Computed values

| formula | symmetry | system | functional | result |
|---|---|---|---|---|
| MgAgSn | F-43m | (110) surface, 13.7 Å film | DFT-r2SCAN | vacuum work function 4.29 eV |
| Sb₂Se₂Te | R3̄m | Ag atom occupying a Sb lattice site, site fraction 1/14 | DFT (LDA) | calculated maximum bandgap in the neighbourhood of the Fermi energy 0.298 eV; calculated energy gap between occupied and unoccupied states 0.000 eV |
| YRh₅SnP₂ | P4/mmm | neutral N interstitial defect, 36-atom supercell | DFT-r2SCAN | density of states within about 0.4 eV of the Fermi energy 0.390 states/eV per atom |
| Ba₂CaTcO₆ | I4/m | - | WC | density of states within about 0.4 eV of the Fermi energy 0.508 states/eV per atom |